[HSE06-D3//r2SCAN+rVV10] AlN(10-10) with one OH on each top Al and one H on each top N, with adsorbed CF2, coverage 1.08 per nm², reacted: CHOF2 (with OH from the surface, on Al) (remark: not checked against measurements; the surface is metastable, as it has a lower form; other products may be lower): energy change on reactive adsorption of the gas-phase molecule (negative if exothermic) = -1.48 eV
[PBEsol on HSE06 geometries] theta-alumina, Hf at the Al position neighboring F at the O position (Hf(Al)–F(O)), charge -1, spin 1/2, on the O site with 3 Al at a mean 1.83 Å and the Al site with 6 O at a mean 1.93 Å, about C1 symmetry, nucleus: Hf with 5 O at 2.07 to 2.38 Å and 1 F at 2.20 Å, part of the defect and with the most spin (remark: hardly checked against measurements for such a metal; the orbital term is left out, and may be large; the isotropic part lacks core polarization): isotropic component of the ¹⁷⁷Hf hyperfine tensor = 26.3 MHz, dipolar ¹⁷⁷Hf hyperfine coupling constant T (A∥ = a_iso + 2T) = -14.9 MHz
[r2SCAN on HSE06 geometries] anatase titanium dioxide (#141), Ni at the Ti position (Ni(Ti)), charge +2, spin 1, about C2 symmetry, nucleus: Ni with 6 O at 1.84 to 1.86 Å, part of the defect, 1.84 Å from the atom with the most spin (remark: transition-metal guests' couplings missed their lab check; a lower, rearranged state exists): ⁶¹Ni isotropic hyperfine coupling constant a_iso = 19.6 MHz, axial nickel-61 hyperfine coupling constant b (convention A∥ = a + 2b) = 6.48 MHz
[RPBE ΔSCF on r2SCAN+rVV10 geometries] adsorbate-free Mo (110) facet, C atom (bonded to 3 H and C; one of 2 alike) of intact adsorbed iPrOH, areal coverage of 0.89 per square nanometer (remark: not checked against measurements; the hole is probably overscreened in this small cell): core-level C 1s binding-energy shift (relative to C bonded to 3 H and C in gaseous iPrOH, a mean over 2 such atoms, after adding the adsorbate-free surface's work function) = -0.61 eV
[HSE06] V_N–H pair near the Al2O3/GaN(0001) heterointerface, 4.1 Å deep in GaN, interface 1, Ga-face (0001) GaN/Al2O3 (remark: one site in one model; the passivant doesn't stay bonded at the defect): net magnetic moment (spin only) in charge state +2 = 0.00 μB, IAO charge on the hydrogen atom (q = +2) = -0.17 e
[r2SCAN+rVV10] Si(100)-2×1 fully terminated by H–Si–Si–H dimers, reaction Si-H* + Cu(hfac)(vtms) → Si-Cu(vtms)* + Hhfac (ligand exchange on a hydrogen-ended surface; vtms = vinyltrimethylsilane), 1.18 nm² supercell (remark: crowded by its periodic images): ZPE contribution to E_a (from the adsorbed state) = -0.09 eV, ΔZPE (separated reactants → transition state) = -0.10 eV
[RPBE] fcc Cu Σ5(310)[001] STGB (Ag on a host site at the boundary), 0.20 nm² of boundary per Ag atom, tensile test along the boundary normal at T = 0 K, in-plane lattice constants held fixed, 40-site bicrystal, shortest in-plane dimension 3.6 Å, boundary separation 12 Å (remark: not checked against measurements; too small to tell from the scatter between runs): change in ideal tensile strength relative to the clean grain boundary = -1.1 %
[PBEsol] bare (111)-oriented Ir, band of the bend of CH bonded to two C and Pt (mixed with the C-C stretch of CH bonded to two C and Pt; the highest in wavenumber of 4 such; one mode per cell) at the reacting site after the step Pt(MeCp)Me3 → C9H15Pt* + H* (Pt(MeCp)Me3 dissociates at a C-H bond of the ring's methyl), cell area 1.0 nm² (remark: not checked against measurements; the product may have lower forms): per-cell infrared absorption intensity for light polarized normal to the surface = 0.0 km/mol
[r2SCAN] HfZrO4 (HZO) (#7), vacant O site neighboring Sc at the Hf position (Va(O)–Sc(Hf)), polar orthorhombic phase, alternating Hf/Zr (001) layers, charge state +1, O site coordinated by 2 Hf (2.04–2.13 Å) and 1 Zr (2.17 Å) (remark: such values missed their lab check, which had only other elements; the frozen core may make Hf's shifts 10 to 20% too large): initial-state Hf 4f core-level binding energy shift relative to the pristine crystal for an atom 3.2 Å from the defect center = 0.08 eV
[PBEsol] alpha-cristobalite SiO2 (101) surface carrying 4.9 × 10¹⁴ single silanols/cm², band of the bend of OH bonded to Si (mixed with the Si-O stretch of OH bonded to Si; motion of the slab's own bonds; the higher in wavenumber of 2 such; 2 modes per cell) at the reacting site before the step O-SiMe3* + ZrCl4 → O-ZrCl3* + SiMe3Cl (earlier: SiMe3(NMe2) binds at O-H and loses NMe2 as HNMe2), cell area 1.6 nm² (remark: not checked against measurements; rough, from few k-points): integrated IR absorption intensity per cell, summed over both in-plane polarisations = 230 km/mol
[collision-limit rate theory on PBE0-D3(BJ)//ωB97X-D3(BJ)] gas-phase conversion of Ni(CH3O)Cl to Ni(CH3O)2 via protonolysis by CH3OH with release of HCl (remark: the same calculation in ωB97M-V missed its lab check on rates; no saddle was found, and the real rate may be far lower): upper-bound log₁₀[k_∞(100 °C)/(cm³ molec⁻¹ s⁻¹)] = -20.9, upper-bound log₁₀[k_∞(200 °C)/(cm³ molec⁻¹ s⁻¹)] = -18.7, upper-bound log₁₀[k_∞(300 °C)/(cm³ molec⁻¹ s⁻¹)] = -17.3, upper-bound log₁₀[k_∞(400 °C)/(cm³ molec⁻¹ s⁻¹)] = -16.4
[PBEsol on r2SCAN geometries] Ta4N5 (#87), Ge at the Ta position (Ge(Ta)) (remark: not checked against measurements): heat of solution of germanium (references: bulk Ge and bulk Ta) = 4.58 eV